{"formula": "3C-SiC", "sg": "F-43m", "case": "interstitial N, 3C polytype, charge 0, spin 1/2, about C2v symmetry, nucleus: Si with 4 C at 1.85 to 1.89 Å, 4.41 Å from the atom with the most spin, mean of 4 alike", "xc": "PBEsol on HSE06 geometries", "net spin on the atom (in its Voronoi cell) [electrons]": 0.007}
{"formula": "diamond cubic silicon", "sg": "Fd3̄m", "case": "complex formed by a hydrogen interstitial defect and an oxygen interstitial defect, charge 0, spin 1/2, about Cs symmetry, nucleus: Si with 4 Si at 2.35 to 2.36 Å, 3.51 Å from the atom with the most spin, mean of 2 alike", "xc": "HSE06", "remark": "this charge is never the stable one; probably depends on the cell's size", "net spin on the atom (in its Voronoi cell) [electrons]": 0.021, "net s spin on the atom (in its PAW sphere) [electrons]": 0.003, "net d spin on the atom (in its PAW sphere) [electrons]": 0.002}
{"formula": "monoclinic hafnium oxide", "sg": "P2₁/c", "case": "cobalt dopant on a hafnium site, charge +1, spin 1, about C1 symmetry, nucleus: Hf with 7 O at 2.03 to 2.24 Å, 3.11 Å from the atom with the most spin", "xc": "DD-PBE0 on HSE06 geometries", "remark": "a lower, rearranged state exists; the ground state is unsure", "net spin on the atom (in its Voronoi cell) [electrons]": 0.001}
{"formula": "quartz (silica)", "sg": "P3₂21", "case": "complex formed by a magnesium dopant on a silicon site and a phosphorus dopant on a silicon site, charge 0, spin 1/2, about C1 symmetry, nucleus: Si with 4 O at 1.60 to 1.65 Å, 1.65 Å from the atom with the most spin", "xc": "r2SCAN on HSE06 geometries", "remark": "HSE06, which gave the structure, may spread the hole too far", "net spin on the atom (in its Voronoi cell) [electrons]": -0.006}
{"formula": "beta-silicon nitride", "case": "silicon self-interstitial, charge +3, spin 1/2, about Cs symmetry, nucleus: Si with 3 N at 1.74 to 1.93 Å and 1 Si at 2.46 Å, part of the defect and with the most spin", "xc": "DD-PBE0 on HSE06 geometries", "net spin on the atom (in its Voronoi cell) [electrons]": 0.566}